Computed values

We ran r2SCAN with HSE06 band edges on a substitutional palladium impurity at the aluminum site (Pd_Al) in aluminum nitride (remark: less sure for a partly filled d or f shell; an unsure finite-size correction; the host's gap may be too narrow) and found that its triple acceptor level (2-/3-) above Ev is 4.44 eV and its triple acceptor level (2-/3-) below Ec is 1.16 eV.
We ran r2SCAN+rVV10 on charge-compensated Al-doped tetragonal HfO2 (P42/nmc) with Al on 6.25% of cation sites and vacancies on 1.56% of O sites (in-plane lattice fixed to the polar phase's (001) plane at +3% biaxial strain, most stable orientation of this phase, one Hf30Al2O63 special quasirandom structure) (remark: this method missed its lab check; the tetragonal cell is distorted, and is tetragonal only on average) and found that its ΔE relative to the m-phase film is 112.0 meV per formula unit.
When an O atom (bonded to 2 Ga and 1 Zn; 2.58 Å from the defect) at an O vacancy (charge +2; the missing O was bonded to 2 In, 1 Ga and 1 Zn; nearest metals In at 2.3 Å, Zn at 2.5 Å, In at 3.0 Å, Ga at 3.3 Å and Ga at 3.4 Å) in a-InGaZnO4 obtained at a quenching rate of 270 K ps⁻¹ is calculated with HSE06 on r2SCAN geometries (remark: such values missed their lab check; a learned potential made the glass; includes a lasting rearrangement of the glass), the ¹⁷O quadrupole coupling C_Q (eQV_zz/h) is 5.52 MHz.
We ran transition-state theory on PBE0-D3(BJ) on r2SCAN+rVV10 geometries on one triplet O2 molecule in amorphous SiCN:H dielectric whose H atomic fraction is 39% (represented by Si36N22C28H54) (remark: not checked against measurements; the glass is a bond-switching model; the search can miss sites where the gas takes an electron or reacts; uncertain by an order of magnitude or more; a real film may be far more permeable) and found that its base-10 logarithm of the dilute-gas permeability P in mol/(m s Pa) at 25 °C, median across 5 cells is -21.1, its base-10 logarithm of the dilute-gas permeability P in mol/(m s Pa) at 200 °C, median across 5 cells is -18.8 and its base-10 logarithm of the dilute-gas permeability P in mol/(m s Pa) at 400 °C, median across 5 cells is -17.6.
We ran a collision-limit estimate on r2SCAN-D4//PBE0-D3(BJ) on the gas-phase reaction TaCl4(NHEt) → TaCl4 + NHEt (remark: not checked against measurements) and found that its common logarithm of an upper bound on the high-pressure-limit rate constant in s⁻¹ at 200 °C is -15.9, its common logarithm of an upper bound on the high-pressure-limit rate constant in s⁻¹ at 300 °C is -9.8 and its common logarithm of an upper bound on the high-pressure-limit rate constant in s⁻¹ at 400 °C is -5.5.
When the reaction CH2NH* → CHNH* + H* on Al-terminated Al3Ti(110) is calculated with rev-vdW-DF2, the C-H separation at the saddle point for the dissociating bond is 1.59 Å, the modulus of the imaginary harmonic frequency of the transition structure on a rigid slab is 751 cm⁻¹, the net atomic Bader charges summed over the adsorbate in the transition state is -1.95 e and the zero-point vibrational energy correction to the forward reaction barrier is -0.16 eV.
When the reaction Mo(NH2)(PF3)3* → Mo(NH)(PF3)3* + H* on Mo/N-terminated β-Mo2N(001) is calculated with harmonic transition-state theory on r2SCAN+rVV10//rev-vdW-DF2 (remark: the same calculation in rev-vdW-DF2 missed its lab check on barriers), the lg(k_fwd/s⁻¹) at 200 °C is -1.7, the lg(k_fwd/s⁻¹) at 300 °C is 0.9, the lg(k_fwd/s⁻¹) at 400 °C is 2.8 and the log10 of the reverse rate coefficient in s⁻¹ per surface site at 300 °C, for unit coverages of the reacting species is 2.5.
When the reaction Co(iPr-amd)2* → Co(CH3CH(CH3)NC(CH2)NCH(CH3)CH3)(iPr-amd)* + H* on Si-terminated CoSi2(111) (iPr-amd: N,N'-diisopropylacetamidinate) is calculated with harmonic transition-state theory on RPBE//rev-vdW-DF2 (remark: may be bound too weakly, as this method favours another spin), the log10 of the reverse rate coefficient in s⁻¹ per surface site at 300 °C, for unit coverages of the reacting species is 0.8 and the log₁₀ of the surface reaction probability per collision from the gas phase at 300 °C is -25.8.
We ran CCSD(T)//ωB97X-D3(BJ) on the gas-phase reaction HCl + Si(NH2)4 → NH3 + SiCl(NH2)3 (second reactant: a molecular model of an amino group; surface modeled: silicon nitride) (remark: not checked against measurements) and found that its enthalpy of the singlet transition state for step 2 of 2 relative to the separated reactants at 298 K is -8.9 kJ/mol.
When Ti at the coincidence-lattice interface between Rh(111) and Si-terminated 3C-SiC(111) (solute coverage 1 atom per 0.75 nm², 4:3 coincidence cell, 30° rotation, SiC strained 0.7% and 0.7%) is calculated with RPBE (remark: the same calculation in r2SCAN missed its lab check; an idealized interface, with no sites tried inside the SiC; the conductor would break within itself first; includes a transfer of charge that parted faces wouldn't have), the Rice-Wang change in work of separation per solute atom, solute on the SiC fracture surface (negative if embrittling) is 2.19 eV.
We ran HISS on H interstitial near the amorphous SiO2/amorphous InGaZnO4 interface (6.0 Å from interface 2 in a-InGaZnO4, bonded to 1 O for q = +1 and to 1 In + 1 Zn for q = -1, EF at the VBM of a-InGaZnO4, relative to H2 molecules) (remark: one site in one model; not checked against measurements) and found that its formation energy of the +1 charge state is -3.85 eV.
We ran rev-vdW-DF2 on the H-transfer step from adsorbed CH3C(CH2)OH to the Mo(110) surface, CH3C(CH2)OH* → CH3C(CH)OH* + H* (remark: not checked against measurements) and found that its reaction energy with each species adsorbed separately is -0.57 eV.